DFT results

## BaCu₃O₄ (Cmmm), Sb-on-Cu substitution (site 2 of 2), 1 out of 12
r²SCAN results
a: 5.523 Å
b-axis lattice constant: 11.08 Å
lattice constant c: 3.979 Å
average distance from the impurity site to the 4 nearest atoms: 2.067 Å
ΔV_atom/V_atom: 1.812 %

## stannite Cu₂FeSnS₄
r²SCAN results
remark: not the ground state
a: 5.446 Å
lattice constant c: 10.62 Å
experiment: a = 5.46, c = 10.725 Å (stannite, 300 K)

## ordered Sn₀.₂₅Ge₀.₇₅ (C2/m)
r²SCAN results
a: 13.86 Å
b-axis lattice constant: 4.162 Å
lattice constant c: 14.49 Å

## Ba3Ca (Fm-3m)
PBEsol results
a: 9.468 Å